DFT results

Within DD-PBE0 on HSE06 geometries, the Si–O complex (Si_Ga–Oᵢ) in IGZO (space group P2/m) (Ga and Zn ordered in rows, charge 0, spin 1/2, about C1 symmetry, nucleus: Zn with 5 O at 2.00 to 2.28 Å, 2.36 Å from the atom with the most spin) (remark: this charge is never the stable one) is found to have a ⁶⁷Zn quadrupolar coupling constant CQ of -9.78 MHz and an atomic spin population (Voronoi partitioning) of 0.011 electrons.
Within r²SCAN on HSE06 geometries, the Al–vacancy complex (AlZn–VZn) in zinc oxide (charge 0, spin 1/2, about C1 symmetry, nucleus: Zn with 4 O at 1.93 to 2.00 Å, 2.0 Å from the atom with the most spin) is found to have a ⁶⁷Zn quadrupolar coupling constant CQ of 14.6 MHz and an atomic spin population (Voronoi partitioning) of 0.009 electrons.